{"compound": "bare TiN(100) surface", "system": "C atom (in CH3Al; bonded to 3 H and Al, and to Ti of the surface) of the adsorbed product of the step AlMe2* → AlMe* + Me* (earlier: AlMe3 monomer dissociates at its bond to Me), coverage 0.86 × 10¹⁴ cm⁻²", "method": "PBEsol ΔSCF on r2SCAN+rVV10 geometries", "remark": "its lab check passed, but had no case like this; the program warned about the relaxation's electronic state; the product may have lower forms", "core-level C 1s binding energy (from the Fermi level, calibrated to one measured line) [eV]": 283.99}
{"compound": "C", "space_group": "Fd-3m", "system": "Pt on C's site, charge +1, spin 1/2, about C3v symmetry, nucleus: C with 4 C at 1.52 to 1.54 Å, 3.65 Å from the atom with the most spin, mean of 3 alike", "method": "PBEsol on HSE06 geometries", "isotropic ¹³C hyperfine coupling a [MHz]": 6.88, "axial ¹³C hyperfine coupling b (A∥ = a + 2b) [MHz]": 1.21, "net spin on the atom (in its Voronoi cell) [electrons]": 0.008}
{"compound": "amorphous Ga-Zn mixed oxide with a molar Ga-to-Zn ratio of 1:5", "system": "Zn atom (bonded to 4 O; 2.15 Å from the defect) at an O vacancy holding two H (charge +2; as one H on metal and a hydroxyl; the missing O was bonded to 1 Ga and 3 Zn; nearest metals Ga at 1.7 Å, Zn at 2.1 Å, Zn at 2.1 Å, Zn at 2.3 Å and Zn at 3.4 Å)", "method": "LAK on r2SCAN geometries", "remark": "such values missed their lab check; a learned potential made the glass", "quadrupole coupling C_Q of ⁶⁷Zn [MHz]": -26.8}
{"compound": "gas-phase reaction Ti(NEt2)(OMe)3 → Ti(OMe)3 + NEt2", "method": "PBE0-D3(BJ)", "remark": "not checked against measurements", "reaction entropy at 298 K and 1 bar [J/(mol K)]": 199}
{"compound": "diffusion of subsurface F toward the Al-terminated θ-CuAl2(001) surface", "system": "F coverage 1.4 nm⁻², lowest-energy subsurface site (depth ≤ 2.15 Å) → lowest-energy adsorption site", "method": "r2SCAN+rVV10 + harmonic transition-state theory on rescaled rev-vdW-DF2 geometries and vibrations", "remark": "not checked against measurements", "log10 of the rate constant in s⁻¹ (200 °C)": 3.9, "log10 of the rate constant in s⁻¹ (300 °C)": 5.5, "log10 of the rate constant in s⁻¹ (400 °C)": 6.7}
{"compound": "Ga7AlAs8", "space_group": "F-43m", "system": "Ga-site Ni, ordered alloy, Wyckoff position 4a, neighbors: 4 As, mean distance 2.46 Å, optimal growth conditions for incorporation on this site, element-referenced chemical potentials Ni: -0.36 eV, Ga: -0.67 eV", "method": "r2SCAN with HSE06 band edges", "remark": "not checked against measurements", "formation energy with Fermi level at valence band top (charge 0) [eV]": 1.43, "formation energy with Fermi level at valence band top (charge -1) [eV]": 1.94, "formation energy with Fermi level at valence band top (charge -2) [eV]": 3.23, "formation energy with Fermi level in mid gap [eV]": 1.20}
{"compound": "Al3Ti", "space_group": "I4/mmm", "system": "randomly placed Ti atoms on Al sites, D022 structure, 12.0 per 100 lattice sites, or 16% of the Al sites, begun with parallel moments, atoms at rest, averaged over directions", "method": "PBEsol + Kubo-Greenwood", "remark": "from only two cells; relaxed without spin", "residual resistivity of one spin channel alone (spin parallel to the starting moments) [μΩ cm]": 350, "residual resistivity of one spin channel alone (spin antiparallel to the starting moments) [μΩ cm]": 350}
{"compound": "metal-ferroelectric-metal stack of (001)-oriented P4mm BaTiO3 and Fe(001) electrodes at zero bias", "system": "16 cation planes thick, ending in TiO2 below and BaO above, bcc Fe strained to fit the film, abrupt single-domain model, polarized away from the top interface, planes counted from the interface that the polarization points away from", "method": "r2SCAN+rVV10", "remark": "not checked against measurements", "density of states at the Fermi level in cation plane 13 [per eV per cation]": 0.0011, "density of states at the Fermi level in cation plane 14 [per eV per cation]": 0.059, "density of states at the Fermi level in cation plane 15 [per eV per cation]": 0.0027, "density of states at the Fermi level in cation plane 16 [per eV per cation]": 0.19}
{"compound": "amorphous In-Ga mixed oxide with a molar In-to-Ga ratio of 1:2", "system": "O atom (bonded to 2 In and 1 Ga; 3.75 Å from the defect) at an O vacancy (charge +2; the missing O was bonded to 1 In and 2 Ga; nearest metals Ga at 2.0 Å, Ga at 2.3 Å, In at 2.5 Å, Ga at 2.9 Å and Ga at 3.1 Å)", "method": "DFT-r2SCAN", "remark": "not checked against measurements; a learned potential made the glass; without the cell's charged background, about 0.2 eV higher per unit of positive charge; with the core hole its sign may differ", "initial-state O 1s binding-energy shift (relative to its element's mean in the defect-free film) [eV]": -0.16, "initial-state O 1s binding-energy shift (relative to the same atom without the defect) [eV]": -0.03}
{"compound": "vacancy-compensated Sr-doped Hf0.25Zr0.75O2 (monoclinic, P21/c) with 6.25% Sr on cation sites and 3.12% vacancies on O sites", "system": "σ = 0, single SQS configuration, Zr23Hf7Sr2O62", "method": "r2SCAN+rVV10", "mean Bader charge of Sr [e]": 1.60, "mean Bader charge of Zr [e]": 2.67, "mean Bader charge of Hf [e]": 2.72, "mean Bader charge of O [e]": -1.35}
{"compound": "InP", "system": "P-Si pair (P_In–Si_In), charge +2, spin 1/2, about Cs symmetry, nucleus: Si with 4 P at 2.28 to 2.30 Å, part of the defect, 2.28 Å from the atom with the most spin", "method": "DFT-HSE06", "remark": "the isotropic part lacks core polarization", "isotropic ²⁹Si hyperfine coupling a [MHz]": -21.6, "axial ²⁹Si hyperfine coupling b (A∥ = a + 2b) [MHz]": -3.71}
{"compound": "bare NiSi(010), in the setting Pnma, whose b is the shortest axis", "system": "C atom (bonded to 3 H and Al, and to Ni of the surface) of intact adsorbed AlMe2(OiPr), coverage 0.44 per nm²", "method": "r2SCAN ΔSCF on r2SCAN+rVV10 geometries", "remark": "its lab check passed, but had no case like this; the thin slab distorts; the surface is metastable, as it has a lower form; at best metastable, as a reacted form is lower", "core-level C 1s binding energy (from the Fermi level, calibrated to one measured line) [eV]": 283.61}
{"compound": "amorphous In-Ga-Zn oxide (In:Ga:Zn = 2:3:1)", "system": "O atom (bonded to 1 Ga and 2 Zn; to 1 In, 1 Ga and 2 Zn without the defect; 3.01 Å from the defect) at interstitial H (charge +1; as a hydroxyl; nearest metals Ga at 2.3 Å, Ga at 2.5 Å, Ga at 2.5 Å, Ga at 2.9 Å and Zn at 3.0 Å)", "method": "HSE06 on r2SCAN geometries", "remark": "such values missed their lab check; a learned potential made the glass; includes a lasting rearrangement of the glass; the sign means little, as η is near 1", "quadrupole coupling C_Q of ¹⁷O [MHz]": -3.27}
{"compound": "ferroelectric LiTaO3", "space_group": "R3c", "system": "Ta-site Sr", "method": "DFT-HSE06", "distance from the Sr atom to its nearest neighbour, O (charge +3) [Å]": 2.30, "displacement of the Sr atom from the lattice site (charge +3) [Å]": 0.47, "distance from the Sr atom to its nearest neighbour, O (charge +1) [Å]": 2.29, "displacement of the Sr atom from the lattice site (charge +1) [Å]": 0.30, "distance from the Sr atom to its nearest neighbour, O (charge -3) [Å]": 2.26, "displacement of the Sr atom from the lattice site (charge -3) [Å]": 0.14}
{"compound": "F in a subsurface interstitial site below the Si-terminated (10-11) face of MoSi2 in its hexagonal form", "system": "F areal density 1.4 nm⁻², energetically preferred site between 2.15 and 4.3 Å deep", "method": "rev-vdW-DF2", "remark": "metastable, as a structure with a displaced host atom lies lower", "largest displacement of a host atom [Å]": 0.79, "strain energy of the host lattice [eV]": 2.19}
{"compound": "isolated Ga adatom on Cu(110)", "method": "r2SCAN+rVV10", "remark": "this method missed its lab check on metal adatoms", "adsorption energy from the free atom (negative if bound) [eV]": -3.654}
{"compound": "VN", "space_group": "P-6m2", "system": "dissolved Y, element-rich limits at μi = μi(pure element) or where a vacancy formation energy reaches zero, other compounds neglected", "method": "PBEsol on r2SCAN geometries", "remark": "the same calculation in r2SCAN missed its lab check; a structure wasn't relaxed in its final electronic state; this route is in doubt", "equilibrium activation energy of diffusion by V vacancies, from its most stable site (V-rich) [eV]": 6.52, "equilibrium activation energy of diffusion by V vacancies, from its most stable site (N-rich) [eV]": 3.77}
{"compound": "Ir(acac)3* → Ir(acac)2* + acac* on CH3-modified Ir(111) (CH3 coverage 3.7 nm⁻²)", "system": "1.61 nm² cell, acac: acetylacetonate", "method": "rev-vdW-DF2", "remark": "this method missed its lab check on clean surfaces' barriers; the clean surface was searched harder than the layer; DFT didn't follow the whole path; the clean surface's value is doubtful", "energy of the transition state less that on the clean surface, both relative to the gas [eV]": 0.76}
{"compound": "SiO2(101) surface (α-cristobalite) bearing 4.9 OH/nm² as single silanols", "system": "reaction O-SbCl2* + Se(SiMe3)2 → O-SbCl(Se(SiMe3))* + SiMe3Cl (ligand swap with a co-reactant; following O-H* + SbCl3 → O-SbCl2* + HCl; the grafted Sb is bonded to one O of the surface), 1.63 nm² slab cell", "method": "transition-state theory on rev-vdW-DF2//r2SCAN+rVV10", "remark": "not checked against measurements; a higher saddle may lie on the way", "log10 of the rate constant of crossing the barrier in s⁻¹ (from the adsorbed state, 100 °C)": -3.5, "log10 of the rate constant of crossing the barrier in s⁻¹ (from the adsorbed state, 200 °C)": -0.4, "log10 of the rate constant of crossing the barrier in s⁻¹ (from the adsorbed state, 300 °C)": 1.7, "log10 of the rate constant of crossing the barrier in s⁻¹ (from the adsorbed state, 400 °C)": 3.2}
{"compound": "B transport along the (11-24)/[1-100] symmetric tilt grain boundary in hexagonal close-packed Ru", "method": "DFT-PBEsol", "remark": "the same calculation in r2SCAN missed its lab check", "energy of the substitutional B above the most stable state of B there [eV]": 1.52, "energy of the interstitial B above the most stable state of B there [eV]": 0.00}
{"compound": "fluorinated wurtzite ZnO(10-10) with 11.9 F/nm²", "system": "ligand transfer F* + BFCl2 → Cl* + BF2Cl, which hands Cl to a top Zn atom (originally bonded to 4 F and 1 O), lateral cell area of 1.34 nm²", "method": "ωB97M-V//r2SCAN+rVV10", "remark": "r2SCAN+rVV10 missed its lab check on barriers; a barrierless path may exist; the surface is metastable, as it has a lower form", "activation barrier (from the adsorbed state) [eV]": 0.06, "transition-state energy (relative to the separated reactants) [eV]": -1.02, "reverse barrier (from the adsorbed products) [eV]": 1.08, "overall barrier (largest rise from any state to a later one, desorption included) [eV]": 0.93}
{"compound": "elementary step CO* → C* + O* on a NbSi2(10-12) slab with Si termination and 13.7 Si/nm² precoverage", "system": "simulation cell of 1.53 nm² in the surface plane", "method": "rev-vdW-DF2", "remark": "this method missed its lab check on clean surfaces' barriers; the layer has a lower arrangement that the search missed; the surface itself rearranges", "reverse activation barrier from the separately adsorbed products [eV]": 2.11, "energy of the transition state relative to the gas-phase reactant [eV]": -0.32, "energy of the transition state less that on the clean surface, both relative to the gas [eV]": 0.05}
{"compound": "ligand dissociation on Al/Co-terminated CoAl(110) (*Co(cyclo[CCHCHCHCH])(CO)2 → *Co(CO)2 + *cyclo[CCHCHCHCH])", "method": "harmonic transition-state theory on optB88-vdW//rev-vdW-DF2", "remark": "the same calculation in rev-vdW-DF2 missed its lab check on barriers; a ligand is bound by another atom than usual; no saddle, and the path may rise further", "log10 of the backward rate constant in s⁻¹ (300 °C, per site at unit coverages)": 6.4}
{"compound": "amorphous oxide with a metal composition of In:Ga:Zn = 1:1:2", "system": "O atom (bonded to 3 In and 1 Zn; 3.19 Å from the defect) at an O vacancy with one H 2.2 Å away (charge -1; as H on metal; the missing O was bonded to 2 Ga and 1 Zn; the metals nearest to the vacant site are Ga at 1.6 Å, Zn at 1.7 Å, Ga at 2.7 Å, Zn at 3.1 Å and Zn at 3.2 Å)", "method": "DFT-r2SCAN", "remark": "such values missed their lab check; a learned potential made the glass; metals trap two of the electrons, and in HSE06 such forms are almost never as stable as charge +1; includes a lasting rearrangement of the glass", "quadrupole coupling C_Q of ¹⁷O [MHz]": 1.90, "field-gradient asymmetry η": 0.73}
{"compound": "4H-SiC", "system": "Be-N pair (Be_Si–N_C), 4H polytype, charge 0, spin 1/2, on the hexagonal site of C and the hexagonal site of Si, about Cs symmetry, nucleus: C with 1 Be at 1.81 Å and 3 Si at 1.85 to 1.87 Å, 3.17 Å from the atom with the most spin, mean of 2 alike", "method": "r2SCAN on HSE06 geometries", "remark": "in a test radical the isotropic part was over 25% off the all-electron value", "isotropic ¹³C hyperfine coupling a [MHz]": 18.1, "axial ¹³C hyperfine coupling b (A∥ = a + 2b) [MHz]": 7.11}
{"compound": "the reaction CH3CCHC(CH3)O* → CH3CCHCCH3* + O* on Al-terminated Ni2Al3(10-11)", "method": "rev-vdW-DF2", "remark": "this method missed its lab check", "activation barrier from the adsorbed reactant [eV]": 0.37}
{"compound": "AlN", "system": "O-Ti pair (O_N–Ti_Al), charge 0, spin 1, about Cs symmetry, nucleus: Al with 4 N at 1.84 to 1.91 Å, 3.15 Å from the atom with the most spin, mean of 2 alike", "method": "r2SCAN on HSE06 geometries", "remark": "the sign means little, as η is near 1", "quadrupole coupling eQVzz/h of ²⁷Al [MHz]": -3.26}
{"compound": "zircon-type ZrSiO4", "system": "He interstitial, ground-state configuration along the migration path", "method": "DFT-HSE06", "remark": "not checked against measurements", "lowest principal value of the elastic dipole (positive if it expands the crystal) (charge 0) [eV]": 0.5, "middle principal value of the elastic dipole (positive if it expands the crystal) (charge 0) [eV]": 2.3, "highest principal value of the elastic dipole (positive if it expands the crystal) (charge 0) [eV]": 6.4}
{"compound": "GaN", "system": "Al-vacancy pair (Al_Ga–Va_N), net spin moment: 1 μB for charge +2, 0 μB for charge +1", "method": "HSE06 + one-dimensional multiphonon theory", "remark": "one charge is never the lowest (negative U); the pair isn't bound at some charges; from an extrapolated curve; other routes probably dominate; such values missed their lab check badly, and real capture can be far faster", "direct multiphonon capture cross-section at 300 K (electron capture at charge +2) [cm²]": 2.5e-21, "direct multiphonon capture cross-section at 150 K (electron capture at charge +2) [cm²]": 4.3e-23, "direct multiphonon capture cross-section at 450 K (electron capture at charge +2) [cm²]": 8e-20, "direct multiphonon capture coefficient at 300 K (electron capture at charge +2) [cm³/s]": 6.6e-14, "activation energy of the capture cross-section near 300 K (electron capture at charge +2) [eV]": 0.20}
{"compound": "dimerized Si(100)-(2×1) slab with one Si–NH2 and one Si–H bond per dimer (all Si–NH2 on the same side of the row)", "system": "band of the rock of CH3 bonded to N (mixed with the rock of CH3 bonded to C; rock of CH2 bonded to C and N; the higher in wavenumber of 2 such; 3 modes per cell) at the reacting site after the step N-H* + Hf(NEtMe)4 → N-Hf(NEtMe)3* + HNEtMe, lateral cell size 1.2 nm²", "method": "r2SCAN+rVV10", "remark": "the product may have lower forms", "harmonic wavenumber of the band's lowest mode [cm-1]": 1216, "harmonic wavenumber of the band's highest mode [cm-1]": 1227}
{"compound": "RuAl", "space_group": "Pm-3m", "system": "interstitial N next to a vacancy of Ru", "method": "r2SCAN + defect scattering theory", "remark": "not checked against measurements", "residual resistivity in the dilute limit [μΩ cm per at.%]": 10.1}
{"compound": "amorphous oxide with a metal composition of In:Ga:Zn = 10:1:1", "system": "In atom (bonded to 5 O; 3.95 Å from the defect) at an O vacancy (charge +2; the missing O was bonded to 3 In and 1 Zn; nearest metals In at 2.0 Å, Zn at 2.2 Å, In at 2.2 Å, In at 2.9 Å and Zn at 3.1 Å)", "method": "LAK on r2SCAN geometries", "remark": "such values missed their lab check, which had only other elements; a learned potential made the glass; includes a lasting rearrangement of the glass", "quadrupole coupling C_Q of ¹¹⁵In [MHz]": -333}